## CoPtNi6Si8 (Pm), -2% isotropic strain within the (001) plane
DFT (LDA) results
DOS near E_F (about ±0.4 eV): 0.274 states/eV per atom

## Sc3Co2Zn (P4/mmm), NM calculation
DFT-HSE06 results
DOS near E_F (about ±0.4 eV): 0.312 states/eV per atom
energy relative to the ferromagnetically initialized state: 694.7 meV per Co atom

## Ge8SiC7 (P3m1), +0.8% biaxial strain in the (0001) plane
rev-vdW-DF2 results
DOS near E_F (about ±0.4 eV): 0.250 states/eV per atom
energy difference ΔE with respect to the unstrained lattice: 1.402 meV atom⁻¹
average in-plane stress (tensile positive): 1.902 GPa

## Ti12Cu3Ni (I4/mmm), -1% axial strain in the [110] direction
DFT-r2SCAN results
DOS near E_F (about ±0.4 eV): 1.014 states/eV per atom
energy difference ΔE with respect to the unstrained lattice: 0.463 meV atom⁻¹
uniaxial stress (tension positive): -0.986 GPa

## PtNi15 (P-6m2)
DFT-HSE06 results
DOS near E_F (about ±0.4 eV): 0.338 states/eV per atom
electron spin polarization in an energy window around E_F: -36.20 %
maximum atom-resolved spin moment: 1.026 μB

## Nb3Si5C8 (P3m1)
MGGAC results
DOS near E_F (about ±0.4 eV): 0.339 states/eV per atom

## Sc4SbS2 (Cmcm)
mBEEF results
DOS near E_F (about ±0.4 eV): 0.532 states/eV per atom

## CsUCuSe3 (Cmcm), +1% isotropic strain within the (100) plane
DFT-PBEsol results
DOS near E_F (about ±0.4 eV): 1.006 states/eV per atom
electron spin polarization in an energy window around E_F: 98.48 %
maximum atom-resolved spin moment: 1.893 μB
energy difference ΔE with respect to the unstrained lattice: 1.282 meV atom⁻¹
average in-plane stress (tensile positive): 0.751 GPa

## TaGe2 (Pnma)
DFT-PBEsol results
DOS near E_F (about ±0.4 eV): 0.466 states/eV per atom

## Nb15V (Cmmm), [001]–[100] shear strain: +6.75%
WC results
DOS near E_F (about ±0.4 eV): 1.385 states/eV per atom

## Zr3Nb2Se10 (C2/m)
DFT (LDA) results
DOS near E_F (about ±0.4 eV): 0.379 states/eV per atom

## Mn2Pd3 (I4/mmm), spins up-up-down
WC results
DOS near E_F (about ±0.4 eV): 0.525 states/eV per atom
electron spin polarization in an energy window around E_F: -2.31 %
maximum atom-resolved spin moment: 3.804 μB
energy relative to the ferromagnetically initialized state: -67.13 meV per Mn atom
expt.: Mn2Pd3 (phase not stated): ordered moment 4.1 μB (for Mn, neutron diffraction)

## HfGa2-type TiAl2, -2.4% biaxial strain parallel to (100), zero out-of-plane strain
DFT-r2SCAN results
DOS near E_F (about ±0.4 eV): 0.395 states/eV per atom
energy difference ΔE with respect to the unstrained lattice: 17.77 meV atom⁻¹
average in-plane stress (tensile positive): -7.690 GPa

## MnPd10 (C2/m)
PBEsol+SOC results
DOS near E_F (about ±0.4 eV): 1.405 states/eV per atom
maximum atom-resolved spin moment: 3.787 μB
highest atom-resolved orbital moment m_L in absolute value: 0.018 μB

## C18H8N4Te2 (C2/m)
rVV10 results
DOS near E_F (about ±0.4 eV): 0.152 states/eV per atom

## Mg4Ta2Ni3Pd3 (P4/mmm), on the lattice of Mg4Ta2Pd3Pt3
DFT-HSE06 results
DOS near E_F (about ±0.4 eV): 0.426 states/eV per atom

## W18O49 (P2/m), +1.5% biaxial strain in the (001) plane, other dimensions held
optB86b-vdW results
DOS near E_F (about ±0.4 eV): 0.194 states/eV per atom

## Ga7AlP4Bi4 (R3m)
DFT-PBEsol results
DOS near E_F (about ±0.4 eV): 0.168 states/eV per atom

## HfSi5CGe5 (P3m1)
DFT-PBEsol results
DOS near E_F (about ±0.4 eV): 0.377 states/eV per atom

## AuIn2 (Pnma), -3% biaxial strain in the (001) plane
PBEsol+D3(BJ) results
DOS near E_F (about ±0.4 eV): 0.366 states/eV per atom

## MoNbS4 (Pmmn)
r2SCAN+D3(BJ) results
DOS near E_F (about ±0.4 eV): 0.482 states/eV per atom

## AuSnSb (P4/nmm)
DFT-HSE06 results
remark: doubtful
DOS near E_F (about ±0.4 eV): 0.381 states/eV per atom

## Nb2AsP (Cm), +3% uniaxial strain along [001]
DFT-PBEsol results
DOS near E_F (about ±0.4 eV): 0.275 states/eV per atom
energy difference ΔE with respect to the unstrained lattice: 9.375 meV atom⁻¹
uniaxial stress (tension positive): 6.267 GPa

## CGe13Si2 (P3m1)
DFT (LDA) results
DOS near E_F (about ±0.4 eV): 0.085 states/eV per atom